First-principles data

With vdW-DF-C09, we obtain for antiperovskite Ca3SnN an electronic density of states near the Fermi level (within about 0.2 eV) of 0.717 states/eV per atom.
With DFT-PBEsol, we obtain for B2 AuLu [Pm-3m] an electronic density of states near the Fermi level (within about 0.2 eV) of 0.475 states/eV per atom, an average vF of 7.280 10⁵ m/s, a direction-averaged Drude plasma frequency of 5.909 eV and an orientationally averaged ρλ figure of merit of 11.33 10⁻¹⁶ Ω m².
Calculations on TiAl3 [Cmmm] (on the lattice of CuAl3) with DFT (r2SCAN) yield an electronic density of states near the Fermi level (within about 0.2 eV) of 0.465 states/eV per atom, an average vF of 5.145 10⁵ m/s, a direction-averaged Drude plasma frequency of 5.686 eV and an orientationally averaged ρλ figure of merit of 10.74 10⁻¹⁶ Ω m².
With DFT (LDA), we obtain for L21 TiNi2Sn (at 4 GPa) an electronic density of states near the Fermi level (within about 0.2 eV) of 0.610 states/eV per atom and an average vF of 3.244 10⁵ m/s.
With DFT (r2SCAN), we obtain for RhGa3 [Pm-3m] (on the lattice of RhAl3) an electronic density of states near the Fermi level (within about 0.2 eV) of 0.492 states/eV per atom.
Calculations on β-LiAl [Fd-3m] (+1% uniaxial strain along [110]) with DFT (r2SCAN) yield an electronic density of states near the Fermi level (within about 0.2 eV) of 0.134 states/eV per atom, a strain energy of 0.421 meV atom⁻¹ and an axial stress under uniaxial loading (tensile positive) of 0.878 GPa.
With DFT-PBE, we obtain for rock-salt ScSe [Fm-3m] an electronic density of states near the Fermi level (within about 0.2 eV) of 0.635 states/eV per atom, an average vF of 6.317 10⁵ m/s, a Hill-averaged shear modulus GH of 40.06 GPa, an E_Hill of 103.4 GPa, an elastic modulus C11 of 197.5 GPa and an elastic modulus C12 of 25.09 GPa.
With DFT (LDA), we obtain for Be [P63/mmc] (remark: doubtful) an electronic density of states near the Fermi level (within about 0.2 eV) of 0.059 states/eV per atom.
With optB88-vdW, we obtain for ZrMoC [I41md] an electronic density of states near the Fermi level (within about 0.2 eV) of 0.594 states/eV per atom.
Calculations on LuPd3 [Pm-3m] with DFT-PBE (remark: doubtful) yield an electronic density of states near the Fermi level (within about 0.2 eV) of 0.533 states/eV per atom and an average vF of 4.217 10⁵ m/s.
Calculations on TiTaN [P3m1] (on the lattice of TiWN) with DFT (LDA) yield an electronic density of states near the Fermi level (within about 0.2 eV) of 0.257 states/eV per atom and an average vF of 3.921 10⁵ m/s.
Calculations on Hf2Pd [I4/mmm] (+0.5% biaxial strain in the (001) plane) with DFT-PBEsol yield an electronic density of states near the Fermi level (within about 0.2 eV) of 0.582 states/eV per atom, an average vF of 4.934 10⁵ m/s, a direction-averaged Drude plasma frequency of 4.725 eV, a bare in-plane plasma frequency ωp,ab of 4.788 eV, a ħω_p,c of 4.598 eV and an orientationally averaged ρλ figure of merit of 12.26 10⁻¹⁶ Ω m².
Calculations on CaSn2Sb2 [P-3m1] (on the lattice of CaZn2Sb2) with DFT (r2SCAN) yield an electronic density of states near the Fermi level (within about 0.2 eV) of 0.451 states/eV per atom.
With rev-vdW-DF2, we obtain for B2 ScRu [Pm-3m] an electronic density of states near the Fermi level (within about 0.2 eV) of 0.943 states/eV per atom and an average vF of 5.184 10⁵ m/s.
Calculations on YC6 [Pm-3m] with DFT (r2SCAN) yield an electronic density of states near the Fermi level (within about 0.2 eV) of 0.289 states/eV per atom.
With DFT (LDA), we obtain for TiVSi2 [P4/mmm] an electronic density of states near the Fermi level (within about 0.2 eV) of 0.718 states/eV per atom and an average vF of 2.925 10⁵ m/s.
With DFT-PBEsol, we obtain for CsCl-type CaPd an electronic density of states near the Fermi level (within about 0.2 eV) of 0.392 states/eV per atom, an average vF of 6.401 10⁵ m/s, a Hill-averaged shear modulus GH of 20.85 GPa, an E_Hill of 56.30 GPa, an elastic modulus C11 of 78.67 GPa and an elastic modulus C12 of 54.56 GPa.
With revPBE, we obtain for CrB-type NiB an electronic density of states near the Fermi level (within about 0.2 eV) of 0.286 states/eV per atom and an average vF of 4.542 10⁵ m/s.
With DFT-PBEsol, we obtain for SbBN2 [P-4m2] an electronic density of states near the Fermi level (within about 0.2 eV) of 0.556 states/eV per atom and an average vF of 4.091 10⁵ m/s.
With vdW-DF2, we obtain for Ti3InGe [Pm-3m] an electronic density of states near the Fermi level (within about 0.2 eV) of 1.201 states/eV per atom.
Calculations on RhPtAgAl3 [P4mm] with DFT (r2SCAN) yield an electronic density of states near the Fermi level (within about 0.2 eV) of 0.341 states/eV per atom.
Calculations on SrAl4 [I4/mmm] with r²SCAN+D3(BJ) yield an electronic density of states near the Fermi level (within about 0.2 eV) of 0.221 states/eV per atom.
Calculations on PtCu3 [Pm-3m] with DFT (r2SCAN) yield an electronic density of states near the Fermi level (within about 0.2 eV) of 0.397 states/eV per atom.
Calculations on rutile-type IrO2 with DFT-PBE yield an electronic density of states near the Fermi level (within about 0.2 eV) of 0.492 states/eV per atom.